GaInSc2N4 (Pmm2, no. 25) by rev-vdW-DF2 (remark: doubtful) => directional harmonic mean hole mass ⟨1/m_h*⟩⁻¹ 0.566 mₑ
SnSi3 (P-4m2, no. 115), Ga incorporated on the Sn sublattice (Ga_Sn), 1 of 8 replaced by PBE => cell length a 4.034 angstrom, unit-cell parameter c 5.781 angstrom, mean dopant–neighbour distance over the 4 closest atoms 2.426 angstrom, relative change in volume per atom -1.469 %
Pb3Se2Te(001) (Immm, no. 71), film thickness 13.2 Å by r2SCAN => CBM depth below vacuum 3.6 eV
InAlGa2P4 (Cm) by WC (remark: doubtful: it includes the strain energy of another functional's geometry) => formation energy referenced to the Cm phases of InGa3P4 and InAl3P4 1.428 meV/atom
InTe (P63/mmc), (10-10) surface, 3.7 Å film by PBE => surface energy σ 0.3 J m⁻²
Nb4C3 (R-3m), neutral Nb vacancy (3-fold site), 28-atom cell by PBEsol => mean radial shift ⟨Δr⟩ of the defect's first neighbours (negative if inward) 0.006 angstrom, maximum host-atom displacement 0.114 angstrom
L12 PdFe3, neutral interstitial N (N_i), 32-atom supercell by PBE => maximum host-atom displacement 0.089 angstrom
Cu2ZnSnS4 (I-4), In substituting for Sn, 1 in 4 by PBEsol (remark: doubtful: it includes the strain energy of another functional's geometry) => ΔE_sub -0.5 eV
SnSi5C2 (P-42m, no. 111) by PBEsol => crystallographic density D_x 3.765 g/cm^3, ⟨d_NN⟩ 2.090 angstrom, cell length a 4.409 angstrom, unit-cell parameter c 6.423 angstrom, mean bond length at the Sn site for 4-fold coordination 2.869 angstrom, mean bond length at the C site for 4-fold coordination 1.886 angstrom
Bi2Cs4AsCl3 (Cm, no. 8) by r2SCAN => formation energy -1.2 eV per atom
HfSeTe (P3m1), sheet, 4 layers by PBE+D3(BJ) => energy of cleavage 0.5 J m⁻²
Al3Ag (P4/mmm, no. 123), biaxially strained by -1% in the (001) plane by PBE => cell length a 2.860 angstrom, unit-cell parameter c 8.045 angstrom
vanadium disilicide (P3112, no. 151), Bi incorporated on the Si sublattice (Bi_Si), 1 of 18 replaced by r2SCAN => cell length a 4.601 angstrom, unit-cell parameter c 6.404 angstrom, mean dopant–neighbour distance over the 10 closest atoms 2.711 angstrom, relative change in volume per atom 4.427 %
gallium(II) sulfide, neutral antisite Ga on the S sublattice (Ga_S) in a sheet, 36-atom supercell by PBEsol => out-of-plane distance between the outermost atoms 4.872 angstrom, mean radial shift ⟨Δr⟩ of the defect's first neighbours (negative if inward) 0.282 angstrom, maximum host-atom displacement 0.743 angstrom
TiWC (P3m1), (11-20) surface, 7.5 Å film by PET-MAD-S 1.6 (machine-learned potential) => surface energy σ 3.7 J m⁻²
ReMo2TaS8 (Pmm2, no. 25), neutral Mo self-interstitial (Mo_i), 24-atom supercell by HSE06 => theoretical largest eigenvalue gap in the neighborhood of the Fermi level 0.515 eV, theoretical energy of the lowest unoccupied state relative to the highest occupied state 0.000 eV, maximum local spin moment 0.000 μ_B